First-principles data

Task: estimate the HSE06 on r2SCAN geometries result for an O atom (neighbours Ga at 1.83 Å (which has 4 O), Ga at 1.88 Å (4 O), Zn at 2.07 Å (5 O); 3.77 Å from the defect) at an O vacancy (charge 0; the missing O was bonded to 1 In, 2 Ga and 1 Zn; nearest metals Zn at 1.5 Å, Ga at 1.7 Å, Ga at 2.3 Å, In at 2.4 Å and Ga at 3.7 Å) in a-InGaZnO4 at a low density of 5.53 g/cm³ (remark: such values missed their lab check; a learned potential made the glass).
Answer: ¹⁷O quadrupole coupling constant (C_Q) 5.12 MHz and quadrupole asymmetry parameter η 0.81